First-principles data

crystal; symmetry; method; result
LaNiGeSi2; I4mm; r2SCAN; "unscreened plasma frequency 4.45 eV; rms Fermi velocity ⟨v_F²⟩^(1/2) 8.12 ×10⁵ m/s; interconnect figure of merit ρλ 20.9 ×10⁻¹⁶ Ω m²; lowest Drude plasma frequency 2.34 eV; ħω_p (max) 5.19 eV; ρλ product along the best axis 15.8 ×10⁻¹⁶ Ω m²"
Ba2Ca4Bi3F2; I4/mmm; r2SCAN+rVV10; "unscreened plasma frequency 1.09 eV; rms Fermi velocity ⟨v_F²⟩^(1/2) 2.07 ×10⁵ m/s; interconnect figure of merit ρλ 93.4 ×10⁻¹⁶ Ω m²; lowest Drude plasma frequency 0.42 eV; ħω_p (max) 1.30 eV; ρλ product along the best axis 66.0 ×10⁻¹⁶ Ω m²"
La2PtGe; P21/m; r2SCAN; "unscreened plasma frequency 2.18 eV; rms Fermi velocity ⟨v_F²⟩^(1/2) 4.04 ×10⁵ m/s; interconnect figure of merit ρλ 44.1 ×10⁻¹⁶ Ω m²; lowest Drude plasma frequency 1.36 eV; ħω_p (max) 2.62 eV; ρλ product along the best axis 31.6 ×10⁻¹⁶ Ω m²"
HfNi12Ga3; P4/mmm; r2SCAN; "unscreened plasma frequency 2.68 eV; rms Fermi velocity ⟨v_F²⟩^(1/2) 2.38 ×10⁵ m/s; interconnect figure of merit ρλ 20.5 ×10⁻¹⁶ Ω m²; lowest Drude plasma frequency 2.09 eV; ħω_p (max) 2.93 eV; ρλ product along the best axis 16.9 ×10⁻¹⁶ Ω m²"
Ca5Mg2Ga; Pbam; r2SCAN; "unscreened plasma frequency 2.76 eV; rms Fermi velocity ⟨v_F²⟩^(1/2) 3.50 ×10⁵ m/s; interconnect figure of merit ρλ 24.7 ×10⁻¹⁶ Ω m²; lowest Drude plasma frequency 2.59 eV; ħω_p (max) 2.89 eV; ρλ product along the best axis 22.4 ×10⁻¹⁶ Ω m²"
ordered LaAu2Sn0.5Ge1.5; P-4m2; r2SCAN; "unscreened plasma frequency 3.94 eV; rms Fermi velocity ⟨v_F²⟩^(1/2) 5.68 ×10⁵ m/s; interconnect figure of merit ρλ 19.5 ×10⁻¹⁶ Ω m²; lowest Drude plasma frequency 3.15 eV; ħω_p (max) 4.28 eV; ρλ product along the best axis 16.6 ×10⁻¹⁶ Ω m²"
NiPd4Cu4; I4/mmm; r2SCAN; "unscreened plasma frequency 4.49 eV; rms Fermi velocity ⟨v_F²⟩^(1/2) 4.87 ×10⁵ m/s; interconnect figure of merit ρλ 13.8 ×10⁻¹⁶ Ω m²; lowest Drude plasma frequency 4.41 eV; ħω_p (max) 4.62 eV; ρλ product along the best axis 12.3 ×10⁻¹⁶ Ω m²"
Y3Mg3PdSi2; P-62m; r2SCAN; "unscreened plasma frequency 2.44 eV; rms Fermi velocity ⟨v_F²⟩^(1/2) 3.90 ×10⁵ m/s; interconnect figure of merit ρλ 36.7 ×10⁻¹⁶ Ω m²; lowest Drude plasma frequency 1.70 eV; ħω_p (max) 3.49 eV; ρλ product along the best axis 20.7 ×10⁻¹⁶ Ω m²"
CsCuScTe3; P21/m; r2SCAN+rVV10; "unscreened plasma frequency 2.28 eV; rms Fermi velocity ⟨v_F²⟩^(1/2) 4.43 ×10⁵ m/s; interconnect figure of merit ρλ 45.1 ×10⁻¹⁶ Ω m²; lowest Drude plasma frequency 0.15 eV; ħω_p (max) 2.96 eV; ρλ product along the best axis 26.8 ×10⁻¹⁶ Ω m²"
NbVAl; Imma; r2SCAN; "unscreened plasma frequency 3.01 eV; rms Fermi velocity ⟨v_F²⟩^(1/2) 2.70 ×10⁵ m/s; interconnect figure of merit ρλ 16.2 ×10⁻¹⁶ Ω m²; lowest Drude plasma frequency 2.60 eV; ħω_p (max) 3.40 eV; ρλ product along the best axis 12.9 ×10⁻¹⁶ Ω m²"
Ru2GaP; P4/mmm; r2SCAN; "unscreened plasma frequency 6.20 eV; rms Fermi velocity ⟨v_F²⟩^(1/2) 9.80 ×10⁵ m/s; interconnect figure of merit ρλ 12.9 ×10⁻¹⁶ Ω m²; lowest Drude plasma frequency 5.22 eV; ħω_p (max) 6.63 eV; ρλ product along the best axis 11.3 ×10⁻¹⁶ Ω m²"
LaY2ZrO; P4/mmm; r2SCAN; "unscreened plasma frequency 3.43 eV; rms Fermi velocity ⟨v_F²⟩^(1/2) 3.28 ×10⁵ m/s; interconnect figure of merit ρλ 15.6 ×10⁻¹⁶ Ω m²; lowest Drude plasma frequency 3.29 eV; ħω_p (max) 3.68 eV; ρλ product along the best axis 12.4 ×10⁻¹⁶ Ω m²"
SrPd4Te2; P42/mnm; r2SCAN; "unscreened plasma frequency 3.06 eV; rms Fermi velocity ⟨v_F²⟩^(1/2) 4.00 ×10⁵ m/s; interconnect figure of merit ρλ 22.7 ×10⁻¹⁶ Ω m²; lowest Drude plasma frequency 1.82 eV; ħω_p (max) 4.64 eV; ρλ product along the best axis 10.2 ×10⁻¹⁶ Ω m²"
CaPd4; I4/m; r2SCAN; "unscreened plasma frequency 2.96 eV; rms Fermi velocity ⟨v_F²⟩^(1/2) 3.96 ×10⁵ m/s; interconnect figure of merit ρλ 23.8 ×10⁻¹⁶ Ω m²; lowest Drude plasma frequency 2.92 eV; ħω_p (max) 2.98 eV; ρλ product along the best axis 22.9 ×10⁻¹⁶ Ω m²"
Ir2Zn2Ga; P4/mbm; r2SCAN; "unscreened plasma frequency 4.70 eV; rms Fermi velocity ⟨v_F²⟩^(1/2) 6.71 ×10⁵ m/s; interconnect figure of merit ρλ 17.7 ×10⁻¹⁶ Ω m²; lowest Drude plasma frequency 2.63 eV; ħω_p (max) 7.23 eV; ρλ product along the best axis 7.66 ×10⁻¹⁶ Ω m²"
Hf4SnC2Sb; P-6m2; r2SCAN; "unscreened plasma frequency 4.84 eV; rms Fermi velocity ⟨v_F²⟩^(1/2) 5.83 ×10⁵ m/s; interconnect figure of merit ρλ 13.1 ×10⁻¹⁶ Ω m²; lowest Drude plasma frequency 2.83 eV; ħω_p (max) 5.59 eV; ρλ product along the best axis 9.92 ×10⁻¹⁶ Ω m²"
GaSnS3; P21; r2SCAN+rVV10; "unscreened plasma frequency 1.94 eV; rms Fermi velocity ⟨v_F²⟩^(1/2) 4.14 ×10⁵ m/s; interconnect figure of merit ρλ 54.7 ×10⁻¹⁶ Ω m²; lowest Drude plasma frequency 0.68 eV; ħω_p (max) 2.63 eV; ρλ product along the best axis 28.8 ×10⁻¹⁶ Ω m²"
YSc3Ga2; Pmc21; r2SCAN; "unscreened plasma frequency 2.02 eV; rms Fermi velocity ⟨v_F²⟩^(1/2) 2.45 ×10⁵ m/s; interconnect figure of merit ρλ 31.5 ×10⁻¹⁶ Ω m²; lowest Drude plasma frequency 1.56 eV; ħω_p (max) 2.68 eV; ρλ product along the best axis 18.9 ×10⁻¹⁶ Ω m²"
K2PaI8; C2/m; r2SCAN+rVV10; "unscreened plasma frequency 1.94 eV; rms Fermi velocity ⟨v_F²⟩^(1/2) 5.30 ×10⁵ m/s; interconnect figure of merit ρλ 143 ×10⁻¹⁶ Ω m²; lowest Drude plasma frequency 0.01 eV; ħω_p (max) 3.36 eV; ρλ product along the best axis 47.6 ×10⁻¹⁶ Ω m²"
Dy2Fe14Al3; R-3m; r2SCAN; "unscreened plasma frequency 2.90 eV; rms Fermi velocity ⟨v_F²⟩^(1/2) 2.26 ×10⁵ m/s; interconnect figure of merit ρλ 20.3 ×10⁻¹⁶ Ω m²; lowest Drude plasma frequency 2.85 eV; ħω_p (max) 2.98 eV; ρλ product along the best axis 20.1 ×10⁻¹⁶ Ω m²"
HfNi4Al; F-43m; r2SCAN; "unscreened plasma frequency 3.21 eV; rms Fermi velocity ⟨v_F²⟩^(1/2) 3.01 ×10⁵ m/s; interconnect figure of merit ρλ 15.3 ×10⁻¹⁶ Ω m²"
V4Cr3Ir; P4/mmm; r2SCAN; "unscreened plasma frequency 3.86 eV; rms Fermi velocity ⟨v_F²⟩^(1/2) 4.79 ×10⁵ m/s; interconnect figure of merit ρλ 17.5 ×10⁻¹⁶ Ω m²; lowest Drude plasma frequency 3.83 eV; ħω_p (max) 3.91 eV; ρλ product along the best axis 16.6 ×10⁻¹⁶ Ω m²"
CrB-type VB; Cmcm; r2SCAN; "unscreened plasma frequency 4.13 eV; rms Fermi velocity ⟨v_F²⟩^(1/2) 4.52 ×10⁵ m/s; interconnect figure of merit ρλ 13.5 ×10⁻¹⁶ Ω m²; lowest Drude plasma frequency 3.51 eV; ħω_p (max) 4.44 eV; ρλ product along the best axis 11.9 ×10⁻¹⁶ Ω m²"
BaMgIn3; I4mm; r2SCAN; "unscreened plasma frequency 4.11 eV; rms Fermi velocity ⟨v_F²⟩^(1/2) 7.05 ×10⁵ m/s; interconnect figure of merit ρλ 22.7 ×10⁻¹⁶ Ω m²; lowest Drude plasma frequency 2.68 eV; ħω_p (max) 4.66 eV; ρλ product along the best axis 18.6 ×10⁻¹⁶ Ω m²"